Computed values

When tetragonal Sc$_{2}$GaAlN$_{4}$ (space group P4mm) is calculated with LDA (remark: doubtful: it includes the strain energy of another functional's geometry), the formation energy per atom is -1.6 eV per atom.
We ran PET-OMat-S (machine-learned potential) on monoclinic FePt$_{5}$ (space group C2/m) and found that its bulk elastic modulus is 167 GPa.
When monoclinic Sr$_{2}$WAgO$_{6}$ (space group C2/m) (uniaxial strain ε = +3.6% along [001]) is calculated with r2SCAN, the volume per atom is 14 Å3/atom.
When tetragonal Fe$_{2}$NiZnC (space group P4/mmm) (up-up-down spin configuration) is calculated with rMS-RPBEl (remark: doubtful), the energy relative to the FM-initialized state is -33.20 meV per Fe atom.